Computed values

According to a mean-field microkinetic model on optB88-vdW//rev-vdW-DF2 (worse than guessing on published processes), thermal ALD of Ru on Ru(0001) from Ru(acac)3, then chd (doses: 10 Pa for 2 s then 100 Pa for 10 s, with 5 s purges, acac: acetylacetonate, chd: 1,3-cyclohexadiene) (remark: this model missed its lab check; the model has no sink for the precursor's carbon, so any that stays limits growth; no growth of Ru, with solid C favoured; that may be false, as this functional puts deposition too far uphill) has a net GPC (Ru, 100 °C) of 0.00 atoms/nm², a net GPC (Ru, 200 °C) of 0.00 atoms/nm², a net GPC (Ru, 300 °C) of 0.00 atoms/nm² and a net GPC (Ru, 400 °C) of 0.00 atoms/nm².

At the a mean-field microkinetic model on r2SCAN+rVV10//rev-vdW-DF2 (worse than guessing on published processes) level, thermal ALD of RuSi on Ru/Si-terminated CsCl-type RuSi(110) from Ru(dmbd)(CO)3, then SiHCl3, then H2 (doses: 10 Pa for 2 s then 100 Pa for 10 s then 100 Pa for 10 s, with 5 s purges, dmbd: 2,3-dimethylbutadiene) (remark: this model missed its lab check; growth from the precursor alone may be false; the model has no sink for the precursor's carbon, so any that stays limits growth; some by-products' volatility is assumed; no growth of RuSi, with solid SiO2 favoured; that may be false, as this functional puts deposition too far uphill) shows a net GPC (Ru, 100 °C) of 0.00 atoms/nm² and a net GPC (Si, 100 °C) of 0.00 atoms/nm².